[HSE06] adsorbed F adatom on a free-standing pentagonal PdS2 sheet one layer thick (remark: such sites, shapes and spins missed their lab check): height of the F atom above the sheet's outer atomic plane (charge 0) = 1.75 Å, Bader charge of the F atom (charge 0) = -0.62 e, net spin moment (charge -1) = 0.0 μB, distance from the F atom to its nearest neighbour, S (charge -1) = 1.79 Å, height of the F atom above the sheet's outer atomic plane (charge -1) = 1.77 Å, Bader charge of the F atom (charge -1) = -0.68 e
[HSE06] an adatom of F on free-standing monolayer 1T-HfS2 (remark: such sites, shapes and spins missed their lab check): height of the F atom above the sheet's outer atomic plane (charge -1) = 1.26 Å, Bader charge of the F atom (charge -1) = -0.71 e